[r²SCAN+rVV10] orthorhombic Ba3 Nb1 O1 P3 (space group Pnma), at a temperature of 300 K: cubic-to-harmonic force ratio in percent at classical thermal displacements = 17, four-phonon percentage of the total scattering rate of heat-carrying phonons = 5, percentage of lattice thermal conductivity from wave-like tunnelling = 5
[r²SCAN+U] NiTaO4 (space group I41md), at 300 K: cubic-to-harmonic force ratio in percent at classical thermal displacements = 16, four-phonon percentage of the total scattering rate of heat-carrying phonons = 7, percentage of lattice thermal conductivity from wave-like tunnelling = 5
[r²SCAN+U] monoclinic Cr1 Ga2 Mo1 O6 (space group C2/c), at a temperature of 600 K: cubic-to-harmonic force ratio in percent at classical thermal displacements = 21, four-phonon percentage of the total scattering rate of heat-carrying phonons = 7, percentage of lattice thermal conductivity from wave-like tunnelling = 4
[r²SCAN] TiMnIrGe (space group F-43m), at 600 K: cubic-to-harmonic force ratio in percent at classical thermal displacements = 17, four-phonon percentage of the total scattering rate of heat-carrying phonons = 7, percentage of lattice thermal conductivity from wave-like tunnelling = 2
[r²SCAN+rVV10] tetragonal Cs1 Na1 Se1 (space group P4/nmm), at a temperature of 300 K: cubic-to-harmonic force ratio in percent at classical thermal displacements = 25, four-phonon percentage of the total scattering rate of heat-carrying phonons = 13, percentage of lattice thermal conductivity from wave-like tunnelling = 5
[r²SCAN] monoclinic La1 Mn1 O1 Se2 (space group C2/m), at a temperature of 300 K: cubic-to-harmonic force ratio in percent at classical thermal displacements = 18, four-phonon percentage of the total scattering rate of heat-carrying phonons = 7, percentage of lattice thermal conductivity from wave-like tunnelling = 6
[r²SCAN+U] tetragonal Ge1 Mo1 O6 Sc1 (space group P4₂nm), at a temperature of 600 K: cubic-to-harmonic force ratio in percent at classical thermal displacements = 19, four-phonon percentage of the total scattering rate of heat-carrying phonons = 8, percentage of lattice thermal conductivity from wave-like tunnelling = 20
[r²SCAN] BaAl4S7 (space group Pmn21), at 300 K: cubic-to-harmonic force ratio in percent at classical thermal displacements = 17, four-phonon percentage of the total scattering rate of heat-carrying phonons = 14, percentage of lattice thermal conductivity from wave-like tunnelling = 23